Relaxed structures from a DFT study of these cases:
- a 2-atom Fe cluster on bare CoSi2(111), ending in a Si-Co-Si trilayer
- a single Fe adatom on bare CoSi2(111), ending in a Si-Co-Si trilayer
- a 3-atom Fe cluster on bare CoSi2(111), ending in a Si-Co-Si trilayer
- a 4-atom Fe cluster on bare CoSi2(111), ending in a Si-Co-Si trilayer
- a 5-atom Fe cluster on bare CoSi2(111), ending in a Si-Co-Si trilayer
- a 6-atom Fe cluster on bare CoSi2(111), ending in a Si-Co-Si trilayer

They can include metastable forms and reference structures, such as a clean host or a free molecule. Learned potentials proposed many of the starting structures, and made any amorphous part.

A slab (Co27FeSi54, net moment 3.8 μB), relaxed in r2SCAN+rVV10 with the first 27 atoms held:
82
Lattice="11.2586 0 0 -5.6293 9.7502 0 0 0 26.1" pbc="T T F"
Si 0 0 2
Si 3.753 0 2
Si 7.506 0 2
Si -1.876 3.25 2
Si 1.876 3.25 2
Si 5.629 3.25 2
Si -3.753 6.5 2
Si 0 6.5 2
Si 3.753 6.5 2
Co 0 2.167 2.766
Co 3.753 2.167 2.766
Co 7.506 2.167 2.766
Co -1.876 5.417 2.766
Co 1.876 5.417 2.766
Co 5.629 5.417 2.766
Co -3.753 8.667 2.766
Co 0 8.667 2.766
Co 3.753 8.667 2.766
Si 1.876 1.083 3.532
Si 5.629 1.083 3.532
Si 9.382 1.083 3.532
Si 0 4.333 3.532
Si 3.753 4.333 3.532
Si 7.506 4.333 3.532
Si -1.876 7.584 3.532
Si 1.876 7.584 3.532
Si 5.629 7.584 3.532
Si 0 2.163 5.036
Si 3.748 2.169 5.021
Si 7.51 2.169 5.021
Si -1.88 5.419 5.036
Si 1.88 5.419 5.036
Si 5.629 5.412 5.038
Si -3.749 8.669 5.038
Si 0 8.662 5.021
Si 3.749 8.669 5.038
Co 5.629 1.083 5.818
Co 0 4.333 5.84
Co 5.629 7.583 5.839
Co 1.883 1.089 5.863
Co 9.375 1.089 5.863
Co 3.751 4.325 5.863
Co 7.508 4.325 5.862
Co -1.868 7.586 5.863
Co 1.868 7.586 5.863
Si 0 0.001 6.65
Si -3.752 6.499 6.65
Si 3.752 6.499 6.65
Si -1.869 3.254 6.676
Si 1.869 3.254 6.676
Si 5.629 3.262 6.674
Si 0 6.491 6.676
Si -1.887 9.744 6.674
Si 1.887 9.744 6.674
Si 5.629 1.083 7.997
Si 0 4.333 8.134
Si 5.629 7.583 8.132
Si 1.904 1.074 8.164
Si 9.354 1.074 8.164
Si 3.775 4.314 8.164
Si 7.484 4.314 8.164
Si -1.87 7.612 8.164
Si 1.87 7.612 8.164
Co 0 0.004 8.931
Co -3.749 6.498 8.931
Co 3.749 6.498 8.931
Co 3.813 0.035 9.019
Co 7.445 0.035 9.02
Co 5.629 3.18 9.019
Co -1.866 3.256 8.976
Co 1.866 3.256 8.976
Co 0 6.487 8.976
Si 0 2.164 9.599
Si -1.879 5.418 9.599
Si 1.879 5.418 9.599
Si 5.629 5.406 9.586
Si -3.743 8.672 9.586
Si 3.743 8.672 9.586
Si 3.631 2.237 9.785
Si 7.628 2.237 9.785
Si 0 8.526 9.785
Fe 5.629 1.083 10.349

A slab (Co27FeSi54, net moment 3.3 μB), relaxed in RPBE with the first 27 atoms held:
82
Lattice="11.2586 0 0 -5.6293 9.7502 0 0 0 26.1" pbc="T T F"
Si 0 0 2
Si 3.753 0 2
Si 7.506 0 2
Si -1.876 3.25 2
Si 1.876 3.25 2
Si 5.629 3.25 2
Si -3.753 6.5 2
Si 0 6.5 2
Si 3.753 6.5 2
Co 0 2.167 2.766
Co 3.753 2.167 2.766
Co 7.506 2.167 2.766
Co -1.876 5.417 2.766
Co 1.876 5.417 2.766
Co 5.629 5.417 2.766
Co -3.753 8.667 2.766
Co 0 8.667 2.766
Co 3.753 8.667 2.766
Si 1.876 1.083 3.532
Si 5.629 1.083 3.532
Si 9.382 1.083 3.532
Si 0 4.333 3.532
Si 3.753 4.333 3.532
Si 7.506 4.333 3.532
Si -1.876 7.584 3.532
Si 1.876 7.584 3.532
Si 5.629 7.584 3.532
Si 0 2.164 5.066
Si 3.746 2.17 5.054
Si 7.512 2.17 5.054
Si -1.879 5.418 5.066
Si 1.879 5.418 5.066
Si 5.629 5.414 5.066
Si -3.751 8.668 5.066
Si 0 8.659 5.054
Si 3.751 8.668 5.066
Co 1.881 1.09 5.934
Co 5.629 1.083 5.9
Co 9.377 1.09 5.934
Co 0 4.333 5.917
Co 3.75 4.326 5.934
Co 7.509 4.326 5.934
Co -1.869 7.584 5.934
Co 1.869 7.584 5.934
Co 5.629 7.583 5.909
Si 0 0.002 6.777
Si -1.869 3.254 6.795
Si 1.869 3.254 6.794
Si 5.629 3.266 6.781
Si -3.751 6.499 6.777
Si 0 6.492 6.795
Si 3.751 6.499 6.777
Si -1.891 9.742 6.781
Si 1.89 9.742 6.781
Si 5.629 1.083 8.134
Si 5.629 7.583 8.245
Si 1.901 1.071 8.28
Si 9.358 1.071 8.28
Si 0 4.333 8.261
Si 3.776 4.318 8.28
Si 7.482 4.318 8.28
Si -1.875 7.611 8.28
Si 1.875 7.611 8.28
Co 0 0.006 9.109
Co -1.873 3.252 9.142
Co 1.873 3.252 9.141
Co -3.748 6.497 9.109
Co 0 6.496 9.142
Co 3.747 6.497 9.109
Co 3.802 0.028 9.177
Co 7.456 0.029 9.177
Co 5.629 3.193 9.177
Si 0 2.164 9.814
Si -1.879 5.418 9.814
Si 1.879 5.418 9.814
Si 5.629 5.414 9.797
Si -3.751 8.668 9.797
Si 3.751 8.668 9.797
Si 3.636 2.234 9.996
Si 7.622 2.234 9.996
Si 0 8.532 9.996
Fe 5.629 1.083 10.525

A slab (Co27Fe2Si54, net moment 7.2 μB), relaxed in r2SCAN+rVV10 with the first 27 atoms held:
83
Lattice="11.2586 0 0 -5.6293 9.7502 0 0 0 26.1" pbc="T T F"
Si 0 0 2
Si 3.753 0 2
Si 7.506 0 2
Si -1.876 3.25 2
Si 1.876 3.25 2
Si 5.629 3.25 2
Si -3.753 6.5 2
Si 0 6.5 2
Si 3.753 6.5 2
Co 0 2.167 2.766
Co 3.753 2.167 2.766
Co 7.506 2.167 2.766
Co -1.876 5.417 2.766
Co 1.876 5.417 2.766
Co 5.629 5.417 2.766
Co -3.753 8.667 2.766
Co 0 8.667 2.766
Co 3.753 8.667 2.766
Si 1.876 1.083 3.532
Si 5.629 1.083 3.532
Si 9.382 1.083 3.532
Si 0 4.333 3.532
Si 3.753 4.333 3.532
Si 7.506 4.333 3.532
Si -1.876 7.584 3.532
Si 1.876 7.584 3.532
Si 5.629 7.584 3.532
Si -0.019 2.178 5.019
Si 3.756 2.174 5.028
Si 7.517 2.168 5.032
Si -1.872 5.406 5.032
Si 1.877 5.416 5.038
Si 5.627 5.418 5.032
Si -3.758 8.66 5.028
Si 0.002 8.666 5.034
Si 3.754 8.667 5.038
Co 1.855 1.095 5.817
Co 5.637 1.095 5.847
Co 7.503 4.335 5.846
Co -1.883 7.571 5.847
Co 9.39 1.088 5.864
Co 0 4.324 5.864
Co 3.756 4.329 5.866
Co 1.874 7.585 5.851
Co 5.635 7.583 5.866
Si -1.87 9.746 6.583
Si 7.51 0.004 6.653
Si 1.879 3.27 6.672
Si 5.635 3.254 6.673
Si 9.372 3.256 6.672
Si -0.001 6.495 6.653
Si 3.753 6.5 6.66
Si 7.506 6.493 6.673
Si 5.613 9.737 6.672
Si 1.867 1.089 8.007
Si 5.618 1.077 8.14
Si 7.499 4.337 8.139
Si -1.877 7.596 8.14
Si 1.878 7.582 8.145
Si 9.407 1.067 8.16
Si 0.026 4.32 8.16
Si 3.736 4.327 8.164
Si 5.626 7.601 8.164
Co 3.709 0.025 8.898
Co 7.502 0.011 8.94
Co -0.011 6.497 8.94
Co 0.05 0.011 9.019
Co 1.892 3.2 9.019
Co 5.632 3.247 8.982
Co 9.372 3.256 8.968
Co -3.749 6.499 8.982
Co 3.755 6.499 8.95
Si 7.513 2.169 9.585
Si -1.875 5.409 9.585
Si 1.87 5.416 9.588
Si 5.63 5.416 9.597
Si 0.022 8.654 9.622
Si 3.75 8.673 9.588
Si -0.118 2.235 9.746
Si 3.865 2.232 9.821
Si -3.754 8.537 9.821
Fe 1.853 1.097 10.322
Fe -1.812 9.713 11.125

A slab (Co27Fe2Si54, net moment 5.7 μB), relaxed in RPBE with the first 27 atoms held:
83
Lattice="11.2586 0 0 -5.6293 9.7502 0 0 0 26.1" pbc="T T F"
Si 0 0 2
Si 3.753 0 2
Si 7.506 0 2
Si -1.876 3.25 2
Si 1.876 3.25 2
Si 5.629 3.25 2
Si -3.753 6.5 2
Si 0 6.5 2
Si 3.753 6.5 2
Co 0 2.167 2.766
Co 3.753 2.167 2.766
Co 7.506 2.167 2.766
Co -1.876 5.417 2.766
Co 1.876 5.417 2.766
Co 5.629 5.417 2.766
Co -3.753 8.667 2.766
Co 0 8.667 2.766
Co 3.753 8.667 2.766
Si 1.876 1.083 3.532
Si 5.629 1.083 3.532
Si 9.382 1.083 3.532
Si 0 4.333 3.532
Si 3.753 4.333 3.532
Si 7.506 4.333 3.532
Si -1.876 7.584 3.532
Si 1.876 7.584 3.532
Si 5.629 7.584 3.532
Si -0.02 2.178 5.049
Si 3.756 2.173 5.062
Si 7.519 2.169 5.062
Si -1.872 5.404 5.062
Si 1.876 5.417 5.067
Si 5.628 5.417 5.063
Si -3.756 8.661 5.062
Si 0.001 8.666 5.065
Si 3.752 8.667 5.068
Co 1.853 1.097 5.894
Co 5.641 1.095 5.915
Co 9.39 1.087 5.939
Co 0.001 4.324 5.939
Co 3.757 4.331 5.936
Co 7.504 4.334 5.924
Co -1.881 7.568 5.915
Co 1.872 7.586 5.924
Co 5.633 7.581 5.936
Si -1.87 9.747 6.702
Si 7.509 0.005 6.779
Si 1.882 3.269 6.788
Si 5.634 3.253 6.791
Si 9.376 3.254 6.795
Si -0.002 6.495 6.779
Si 3.751 6.501 6.786
Si 7.505 6.494 6.791
Si 5.615 9.736 6.788
Si 1.871 1.087 8.14
Si 5.619 1.075 8.25
Si -1.874 7.596 8.25
Si 9.41 1.063 8.283
Si 0.031 4.32 8.283
Si 3.738 4.33 8.277
Si 7.501 4.336 8.268
Si 1.876 7.584 8.263
Si 5.625 7.598 8.277
Co 3.72 0.019 9.05
Co 7.497 0.01 9.118
Co -1.875 3.249 9.137
Co 5.624 3.242 9.147
Co -3.748 6.509 9.147
Co -0.013 6.503 9.117
Co 3.757 6.497 9.128
Co 1.902 3.214 9.186
Co -5.585 9.746 9.186
Si 7.514 2.17 9.802
Si -1.875 5.408 9.801
Si 1.868 5.425 9.802
Si 5.634 5.414 9.814
Si 0.004 8.664 9.841
Si 3.742 8.67 9.802
Si -0.101 2.225 9.978
Si 3.869 2.238 10.061
Si -3.757 8.53 10.061
Fe 1.876 1.083 10.462
Fe -1.87 9.746 11.349

A slab (Co27Fe3Si54, net moment 9.8 μB), relaxed in r2SCAN+rVV10 with the first 27 atoms held:
84
Lattice="11.2586 0 0 -5.6293 9.7502 0 0 0 26.1" pbc="T T F"
Si 0 0 2
Si 3.753 0 2
Si 7.506 0 2
Si -1.876 3.25 2
Si 1.876 3.25 2
Si 5.629 3.25 2
Si -3.753 6.5 2
Si 0 6.5 2
Si 3.753 6.5 2
Co 0 2.167 2.766
Co 3.753 2.167 2.766
Co 7.506 2.167 2.766
Co -1.876 5.417 2.766
Co 1.876 5.417 2.766
Co 5.629 5.417 2.766
Co -3.753 8.667 2.766
Co 0 8.667 2.766
Co 3.753 8.667 2.766
Si 1.876 1.083 3.532
Si 5.629 1.083 3.532
Si 9.382 1.083 3.532
Si 0 4.333 3.532
Si 3.753 4.333 3.532
Si 7.506 4.333 3.532
Si -1.876 7.584 3.532
Si 1.876 7.584 3.532
Si 5.629 7.584 3.532
Si -0.007 2.166 5.046
Si 3.747 2.168 5.037
Si 7.509 2.165 5.03
Si -1.871 5.428 5.034
Si 5.625 5.421 5.037
Si -3.755 8.668 5.049
Si -0.007 8.657 5.034
Si 3.75 8.673 5.046
Si 1.867 5.422 5.05
Co 5.627 1.073 5.826
Co 7.514 4.34 5.826
Co 1.877 1.094 5.851
Co 9.367 1.092 5.866
Co -0.016 4.333 5.851
Co 3.746 4.337 5.853
Co -1.875 7.582 5.857
Co 1.869 7.597 5.851
Co 5.62 7.578 5.851
Si 11.249 0.006 6.628
Si 1.861 3.263 6.64
Si 5.617 3.257 6.59
Si -3.758 6.521 6.642
Si 0.002 6.499 6.639
Si 3.734 6.507 6.64
Si -1.897 9.744 6.642
Si -1.871 3.246 6.663
Si 1.882 9.747 6.663
Si 5.615 1.089 8.025
Si 7.494 4.342 8.024
Si 1.881 1.074 8.145
Si -0.029 4.322 8.147
Si 3.777 4.319 8.146
Si 1.871 7.614 8.147
Si 5.639 7.583 8.145
Si 9.36 1.096 8.163
Si -1.902 7.598 8.153
Co 11.246 0.007 8.921
Co 5.669 3.227 8.937
Co 1.867 3.265 8.946
Co -0.001 6.501 8.939
Co 3.735 6.501 8.946
Co 3.767 0.018 8.975
Co 7.472 0.03 9.019
Co 9.339 3.264 9.019
Co 7.497 6.478 8.975
Si 1.854 5.43 9.537
Si -3.766 8.674 9.545
Si -0.008 2.172 9.552
Si 3.744 8.671 9.552
Si 3.625 2.198 9.731
Si -1.79 5.492 9.694
Si 5.538 5.512 9.731
Si -0.022 8.554 9.694
Si 7.647 2.085 9.942
Fe 5.591 1.056 10.333
Fe 7.51 4.38 10.333
Fe 5.465 3.345 11.195

A slab (Co27Fe3Si54, net moment 9.9 μB), relaxed in r2SCAN+rVV10 with the first 27 atoms held:
84
Lattice="11.2586 0 0 -5.6293 9.7502 0 0 0 26.1" pbc="T T F"
Si 0 0 2
Si 3.753 0 2
Si 7.506 0 2
Si -1.876 3.25 2
Si 1.876 3.25 2
Si 5.629 3.25 2
Si -3.753 6.5 2
Si 0 6.5 2
Si 3.753 6.5 2
Co 0 2.167 2.766
Co 3.753 2.167 2.766
Co 7.506 2.167 2.766
Co -1.876 5.417 2.766
Co 1.876 5.417 2.766
Co 5.629 5.417 2.766
Co -3.753 8.667 2.766
Co 0 8.667 2.766
Co 3.753 8.667 2.766
Si 1.876 1.083 3.532
Si 5.629 1.083 3.532
Si 9.382 1.083 3.532
Si 0 4.333 3.532
Si 3.753 4.333 3.532
Si 7.506 4.333 3.532
Si -1.876 7.584 3.532
Si 1.876 7.584 3.532
Si 5.629 7.584 3.532
Si -0.003 2.167 5.033
Si 3.753 2.161 5.034
Si 7.509 2.167 5.033
Si -1.876 5.419 5.039
Si 1.876 5.411 5.028
Si 5.631 5.411 5.028
Si -3.737 8.674 5.022
Si -0.015 8.675 5.022
Si 3.753 8.677 5.024
Co 1.863 7.594 5.829
Co 5.643 7.594 5.829
Co 1.87 1.079 5.858
Co 5.636 1.079 5.858
Co 9.382 1.076 5.872
Co 0.009 4.334 5.857
Co 3.753 4.33 5.859
Co 7.497 4.334 5.857
Co -1.876 7.595 5.865
Si 3.753 6.494 6.603
Si 0.001 0.02 6.68
Si 3.753 0.015 6.668
Si 7.505 0.02 6.68
Si 1.881 3.241 6.667
Si 5.626 3.241 6.667
Si -1.876 3.251 6.655
Si -3.735 6.493 6.659
Si -0.018 6.493 6.659
Si 1.874 7.582 8.028
Si 5.633 7.582 8.028
Si -0.006 4.349 8.148
Si 7.512 4.349 8.148
Si 3.753 4.366 8.149
Si 1.854 1.077 8.151
Si 5.652 1.077 8.151
Si 9.382 1.073 8.167
Si -1.876 7.567 8.157
Co -1.876 3.248 8.944
Co 3.753 0.014 8.965
Co 1.884 3.244 8.969
Co 5.622 3.244 8.969
Co 0.026 6.517 8.988
Co 7.48 6.516 8.987
Co 3.753 6.559 8.952
Co 1.884 9.719 9.03
Co 5.622 9.719 9.03
Si 0 2.175 9.579
Si 3.753 2.16 9.567
Si 7.506 2.175 9.579
Si -1.876 5.417 9.563
Si -3.644 8.72 9.715
Si -0.109 8.72 9.715
Si 1.833 5.298 9.752
Si 5.673 5.298 9.752
Si 3.753 8.848 9.942
Fe 1.836 7.577 10.347
Fe 5.67 7.577 10.347
Fe 3.753 6.288 11.199

A slab (Co27Fe3Si54, net moment 7.9 μB), relaxed in RPBE with the first 27 atoms held:
84
Lattice="11.2586 0 0 -5.6293 9.7502 0 0 0 26.1" pbc="T T F"
Si 0 0 2
Si 3.753 0 2
Si 7.506 0 2
Si -1.876 3.25 2
Si 1.876 3.25 2
Si 5.629 3.25 2
Si -3.753 6.5 2
Si 0 6.5 2
Si 3.753 6.5 2
Co 0 2.167 2.766
Co 3.753 2.167 2.766
Co 7.506 2.167 2.766
Co -1.876 5.417 2.766
Co 1.876 5.417 2.766
Co 5.629 5.417 2.766
Co -3.753 8.667 2.766
Co 0 8.667 2.766
Co 3.753 8.667 2.766
Si 1.876 1.083 3.532
Si 5.629 1.083 3.532
Si 9.382 1.083 3.532
Si 0 4.333 3.532
Si 3.753 4.333 3.532
Si 7.506 4.333 3.532
Si -1.876 7.584 3.532
Si 1.876 7.584 3.532
Si 5.629 7.584 3.532
Si -0.004 2.168 5.063
Si 3.753 2.156 5.067
Si 7.509 2.168 5.063
Si -1.876 5.418 5.068
Si 1.876 5.412 5.06
Si 5.63 5.412 5.06
Si -3.736 8.675 5.054
Si -0.017 8.675 5.054
Si 3.753 8.675 5.058
Co 1.868 1.078 5.933
Co 5.638 1.078 5.933
Co 9.382 1.077 5.942
Co 0.008 4.333 5.924
Co 3.753 4.324 5.924
Co 7.498 4.333 5.924
Co -1.876 7.592 5.94
Co 1.86 7.596 5.904
Co 5.645 7.596 5.904
Si 3.753 6.494 6.716
Si -0.002 0.016 6.794
Si 3.753 0.013 6.784
Si 7.507 0.016 6.794
Si 1.881 3.243 6.786
Si 5.625 3.243 6.786
Si -1.877 3.251 6.777
Si -3.737 6.491 6.779
Si -0.016 6.491 6.779
Si 1.88 7.571 8.156
Si 5.625 7.571 8.156
Si 1.849 1.075 8.277
Si 5.657 1.075 8.276
Si 9.382 1.074 8.28
Si -0.003 4.348 8.26
Si 7.509 4.348 8.26
Si 3.753 4.371 8.26
Si -1.877 7.556 8.279
Co 3.753 0.005 9.122
Co 9.382 3.245 9.112
Co 1.884 3.252 9.133
Co 5.621 3.252 9.133
Co 3.753 6.545 9.086
Co 0.023 6.503 9.158
Co 7.482 6.503 9.158
Co 1.898 9.722 9.195
Co 5.608 9.721 9.195
Si 0.001 2.18 9.785
Si 3.753 2.16 9.772
Si 7.504 2.18 9.785
Si -1.877 5.408 9.772
Si -3.645 8.714 9.939
Si -0.108 8.714 9.939
Si 1.869 5.298 9.991
Si 5.636 5.298 9.991
Si 3.753 8.867 10.222
Fe 1.84 7.577 10.49
Fe 5.666 7.577 10.49
Fe 3.752 6.511 11.466

A slab (Co27Fe4Si54, net moment 12.9 μB), relaxed in r2SCAN+rVV10 with the first 27 atoms held:
85
Lattice="11.2586 0 0 -5.6293 9.7502 0 0 0 26.1" pbc="T T F"
Si 0 0 2
Si 3.753 0 2
Si 7.506 0 2
Si -1.876 3.25 2
Si 1.876 3.25 2
Si 5.629 3.25 2
Si -3.753 6.5 2
Si 0 6.5 2
Si 3.753 6.5 2
Co 0 2.167 2.766
Co 3.753 2.167 2.766
Co 7.506 2.167 2.766
Co -1.876 5.417 2.766
Co 1.876 5.417 2.766
Co 5.629 5.417 2.766
Co -3.753 8.667 2.766
Co 0 8.667 2.766
Co 3.753 8.667 2.766
Si 1.876 1.083 3.532
Si 5.629 1.083 3.532
Si 9.382 1.083 3.532
Si 0 4.333 3.532
Si 3.753 4.333 3.532
Si 7.506 4.333 3.532
Si -1.876 7.584 3.532
Si 1.876 7.584 3.532
Si 5.629 7.584 3.532
Si 3.75 2.147 5.041
Si 7.506 2.163 5.042
Si -1.876 5.418 5.049
Si 1.857 5.427 5.041
Si 5.627 5.418 5.044
Si -3.756 8.673 5.047
Si 0.005 8.672 5.046
Si 3.747 8.674 5.043
Si -0.006 2.166 5.052
Co 3.728 4.324 5.805
Co 7.5 4.337 5.845
Co -1.874 7.592 5.834
Co 5.625 7.586 5.844
Co 1.874 1.085 5.858
Co 5.627 1.081 5.851
Co 9.374 1.084 5.859
Co -0.005 4.341 5.859
Co 1.868 7.589 5.852
Si 3.749 0.002 6.645
Si 11.248 0.006 6.638
Si 1.849 3.245 6.641
Si 5.625 3.248 6.594
Si 9.374 3.253 6.638
Si -3.752 6.509 6.607
Si -0.01 6.511 6.644
Si 3.742 6.512 6.594
Si 7.495 0.004 6.652
Si 3.749 4.34 7.995
Si 7.494 4.315 8.136
Si -1.865 7.596 8.129
Si 5.601 7.594 8.135
Si 1.862 1.102 8.156
Si 5.636 1.104 8.151
Si 9.368 1.081 8.165
Si 0.002 4.323 8.157
Si 1.893 7.589 8.15
Co 5.575 3.28 8.937
Co 9.363 3.259 8.946
Co -3.744 6.516 8.903
Co 3.747 6.454 8.936
Co 5.618 9.744 8.946
Co 3.752 0.007 8.959
Co 7.495 0.002 8.961
Co 1.892 3.269 8.99
Co -0.001 6.511 8.958
Si -1.883 5.433 9.545
Si -3.754 8.678 9.547
Si -0.019 2.168 9.555
Si 7.481 2.175 9.648
Si -0.018 8.674 9.576
Si 3.737 8.662 9.648
Si 3.731 2.05 9.742
Si 1.758 5.475 9.742
Si 5.736 5.492 9.672
Fe 3.671 4.296 10.316
Fe 5.709 3.568 11.235
Fe 4.046 6.423 11.235
Fe 3.728 4.319 12.59

A slab (Co27Fe4Si54, net moment 12.1 μB), relaxed in r2SCAN+rVV10 with the first 27 atoms held:
85
Lattice="11.2586 0 0 -5.6293 9.7502 0 0 0 26.1" pbc="T T F"
Si 0 0 2
Si 3.753 0 2
Si 7.506 0 2
Si -1.876 3.25 2
Si 1.876 3.25 2
Si 5.629 3.25 2
Si -3.753 6.5 2
Si 0 6.5 2
Si 3.753 6.5 2
Co 0 2.167 2.766
Co 3.753 2.167 2.766
Co 7.506 2.167 2.766
Co -1.876 5.417 2.766
Co 1.876 5.417 2.766
Co 5.629 5.417 2.766
Co -3.753 8.667 2.766
Co 0 8.667 2.766
Co 3.753 8.667 2.766
Si 1.876 1.083 3.532
Si 5.629 1.083 3.532
Si 9.382 1.083 3.532
Si 0 4.333 3.532
Si 3.753 4.333 3.532
Si 7.506 4.333 3.532
Si -1.876 7.584 3.532
Si 1.876 7.584 3.532
Si 5.629 7.584 3.532
Si 0.012 2.173 5.028
Si 3.743 2.173 5.028
Si 7.507 2.174 5.023
Si -1.88 5.419 5.034
Si 1.877 5.403 5.028
Si 5.635 5.419 5.034
Si -3.752 8.661 5.035
Si -0.006 8.662 5.023
Si 3.76 8.663 5.023
Co 5.622 1.087 5.838
Co 9.392 1.087 5.838
Co 1.877 7.573 5.838
Co 1.878 1.08 5.864
Co -0.001 4.334 5.864
Co 3.756 4.334 5.864
Co 7.507 4.324 5.86
Co -1.867 7.587 5.86
Co 5.622 7.588 5.86
Si 7.507 -0.001 6.617
Si -3.752 6.5 6.649
Si 1.878 3.249 6.651
Si -1.873 3.267 6.671
Si 5.628 3.267 6.671
Si -0.013 6.488 6.671
Si 3.768 6.488 6.671
Si -5.611 9.743 6.671
Si -1.892 9.743 6.671
Si 5.648 1.073 8.034
Si 9.367 1.073 8.034
Si 1.877 7.602 8.034
Si 1.878 1.058 8.155
Si -0.021 4.345 8.155
Si 3.776 4.345 8.155
Si 7.507 4.323 8.152
Si -1.867 7.588 8.152
Si 5.622 7.588 8.152
Co 1.878 3.249 8.947
Co -3.752 6.499 8.936
Co 3.774 0.006 9.013
Co 11.239 0.006 9.014
Co 5.635 3.228 9.014
Co 9.379 3.228 9.014
Co 0.017 6.514 9.013
Co 3.738 6.514 9.014
Co 1.878 9.749 9.001
Si -1.885 5.422 9.561
Si 5.641 5.422 9.56
Si -3.752 8.654 9.56
Si 0.104 2.226 9.693
Si 3.65 2.226 9.695
Si 1.877 5.297 9.693
Si 7.506 2.345 9.917
Si -0.154 8.577 9.917
Si 3.909 8.577 9.916
Fe 5.586 1.108 10.33
Fe 9.427 1.108 10.331
Fe 1.877 7.532 10.331
Fe 7.505 0 11.377

A slab (Co27Fe4Si54, net moment 12.5 μB), relaxed in r2SCAN+rVV10 with the first 27 atoms held:
85
Lattice="11.2586 0 0 -5.6293 9.7502 0 0 0 26.1" pbc="T T F"
Si 0 0 2
Si 3.753 0 2
Si 7.506 0 2
Si -1.876 3.25 2
Si 1.876 3.25 2
Si 5.629 3.25 2
Si -3.753 6.5 2
Si 0 6.5 2
Si 3.753 6.5 2
Co 0 2.167 2.766
Co 3.753 2.167 2.766
Co 7.506 2.167 2.766
Co -1.876 5.417 2.766
Co 1.876 5.417 2.766
Co 5.629 5.417 2.766
Co -3.753 8.667 2.766
Co 0 8.667 2.766
Co 3.753 8.667 2.766
Si 1.876 1.083 3.532
Si 5.629 1.083 3.532
Si 9.382 1.083 3.532
Si 0 4.333 3.532
Si 3.753 4.333 3.532
Si 7.506 4.333 3.532
Si -1.876 7.584 3.532
Si 1.876 7.584 3.532
Si 5.629 7.584 3.532
Si 0.006 2.165 5.029
Si 3.727 2.182 5.017
Si 7.505 2.174 5.03
Si -1.878 5.418 5.033
Si 1.88 5.412 5.029
Si 5.626 5.417 5.038
Si -3.755 8.669 5.038
Si -0.007 8.663 5.03
Si 3.753 8.666 5.033
Co 5.6 1.1 5.808
Co 9.384 1.092 5.849
Co 0.001 4.332 5.843
Co 1.87 7.577 5.849
Co 1.88 1.09 5.867
Co 3.749 4.327 5.867
Co 7.507 4.329 5.87
Co -1.872 7.584 5.871
Co 5.625 7.586 5.853
Si 0.001 0.003 6.65
Si 3.751 6.498 6.65
Si 1.879 9.749 6.594
Si -1.868 3.252 6.66
Si 1.869 3.254 6.677
Si 5.628 3.275 6.665
Si 0.003 6.492 6.659
Si 7.501 6.503 6.664
Si -1.899 9.739 6.665
Si 5.629 1.083 7.975
Si 9.364 1.07 8.141
Si 0.002 4.332 8.128
Si 1.879 7.606 8.141
Si 5.621 7.588 8.147
Si 1.893 1.07 8.16
Si 3.773 4.325 8.16
Si 7.488 4.33 8.167
Si -1.882 7.6 8.167
Co 7.442 0.037 8.913
Co 11.247 0.01 8.938
Co 3.738 6.504 8.938
Co 3.79 0.005 9.019
Co 5.644 3.216 9.018
Co -1.861 3.254 8.962
Co 1.864 3.257 8.985
Co 0.004 6.484 8.961
Co 7.504 6.501 8.959
Si 0.007 2.162 9.58
Si -1.881 5.419 9.573
Si 1.884 5.412 9.579
Si 5.617 5.434 9.578
Si -3.774 8.669 9.578
Si 3.748 8.67 9.636
Si 3.622 2.242 9.76
Si 7.643 2.226 9.791
Si 0.017 8.518 9.787
Fe 5.551 1.13 10.251
Fe 1.978 9.686 11.217
Fe 6.678 1.965 12.012
Fe -0.248 9.48 12.006

A slab (Co27Fe4Si54, net moment 13.3 μB), relaxed in r2SCAN+rVV10 with the first 27 atoms held:
85
Lattice="11.2586 0 0 -5.6293 9.7502 0 0 0 26.1" pbc="T T F"
Si 0 0 2
Si 3.753 0 2
Si 7.506 0 2
Si -1.876 3.25 2
Si 1.876 3.25 2
Si 5.629 3.25 2
Si -3.753 6.5 2
Si 0 6.5 2
Si 3.753 6.5 2
Co 0 2.167 2.766
Co 3.753 2.167 2.766
Co 7.506 2.167 2.766
Co -1.876 5.417 2.766
Co 1.876 5.417 2.766
Co 5.629 5.417 2.766
Co -3.753 8.667 2.766
Co 0 8.667 2.766
Co 3.753 8.667 2.766
Si 1.876 1.083 3.532
Si 5.629 1.083 3.532
Si 9.382 1.083 3.532
Si 0 4.333 3.532
Si 3.753 4.333 3.532
Si 7.506 4.333 3.532
Si -1.876 7.584 3.532
Si 1.876 7.584 3.532
Si 5.629 7.584 3.532
Si 3.751 2.143 5.028
Si -0.002 2.166 5.037
Si 7.507 2.161 5.032
Si -1.868 5.42 5.032
Si 1.855 5.427 5.028
Si 5.628 5.416 5.042
Si -3.746 8.673 5.032
Si 0.001 8.667 5.025
Si 3.749 8.671 5.032
Co 5.628 1.073 5.849
Co 3.728 4.319 5.808
Co -1.871 7.587 5.843
Co 1.867 7.588 5.85
Co 1.881 1.084 5.868
Co 9.377 1.08 5.867
Co 0.002 4.337 5.868
Co 7.513 4.337 5.854
Co 5.636 7.588 5.854
Si 5.631 3.245 6.585
Si -3.744 6.505 6.637
Si 3.749 6.505 6.585
Si -0.003 0.006 6.654
Si -1.873 3.245 6.654
Si 1.86 3.241 6.667
Si -0.004 6.505 6.666
Si -1.875 9.745 6.667
Si 1.873 9.748 6.662
Si 3.742 4.328 8.026
Si 5.633 1.099 8.136
Si 7.498 4.319 8.146
Si -1.869 7.587 8.127
Si 1.891 7.58 8.137
Si 5.613 7.586 8.146
Si 1.872 1.101 8.158
Si 9.378 1.081 8.162
Si 0.013 4.321 8.158
Co 5.579 3.281 8.899
Co 9.375 3.253 8.948
Co 3.755 6.443 8.902
Co -3.734 6.511 8.936
Co 5.629 9.744 8.948
Co 1.917 3.274 9.01
Co -0.003 6.513 8.974
Co -1.867 9.741 8.974
Co 1.865 9.744 8.961
Si 0.003 2.17 9.575
Si 7.514 2.165 9.635
Si -1.862 5.417 9.564
Si -3.747 8.679 9.564
Si -0.003 8.665 9.576
Si 3.755 8.676 9.636
Si 3.705 2.046 9.735
Si 1.75 5.437 9.735
Si 5.735 5.478 9.684
Fe 3.721 4.314 10.479
Fe 5.603 2.991 11.147
Fe 3.533 6.601 11.15
Fe 5.337 5.239 12.004
